Computed values

Formula	Space group	System	Method	Remark	Substitution energy [eV]
MoSTe	P-3m1	Sb_Te center, 1 in 8	PET-MAD-S 1.6+D3(BJ) (machine-learned potential)	-	0.44
α-Si3N4	P31c	S substituting for N (site 4 of 4), 1 in 16	PBEsol	-	4.72
TiSi2O6	C2	F_O center (site 3 of 3), 1 in 24	r²SCAN	doubtful: it includes the strain energy of another functional's geometry	1.31
CsCl-type YCu	-	Cd_Cu center, 1 in 16	PET-MAD-S 1.6 (machine-learned potential)	-	-0.14
MgCdZn2O4	Amm2	Sn substituting for Cd, 1 in 4	PBEsol	-	-0.40
TiTaNi4	F-43m	Hf_Ti center, 1 in 4	PBE	-	-0.29
YRu2Si2	I4/mmm	Zr substituting for Y, 1 in 5	PET-OMat-S (machine-learned potential)	-	0.75
TaMoS2Se2	P3m1	Nb_Ta center, 1 in 4	PBE+D3(BJ)	-	-0.09
A-type Lu2O3	P-3m1	Pb substituting for Lu, under -1.5% of biaxial strain in the (0001) plane, 1 in 12	PET-OMat-S (machine-learned potential)	-	7.55
NiIn2	I4/mcm	Au substituting for Ni, 1 in 8	PBEsol	-	0.09
Sb2SSeI2	Pmn2_1	Mg_Sb center (3-fold site), 1 in 8	PBE+D3(BJ)	-	-0.85
PdPtGe	Cm	As_Ge center (next to 4 Pd and 5 Pt), 1 in 9	optB88-vdW	-	0.62
In2PAs	C222	Si substituting for As, under +1% of biaxial strain in the (110) plane ({100} on the underlying cubic axes), 1 in 8	PBE+D3	doubtful	1.55
CaInAl2As	P3m1	Zn_Al center (4-fold site), 1 in 12	LDA	doubtful: it includes the strain energy of another functional's geometry	0.09
ScGe2SbTe5	P3m1	In_Ge center (site 2 of 2), 1 in 8	LDA	doubtful: it includes the strain energy of another functional's geometry	-0.22
Ge7Si5	P1	As_Ge center (next to 3 Ge and 1 Si), 1 in 21	PET-OMAD-S (machine-learned potential)	-	0.40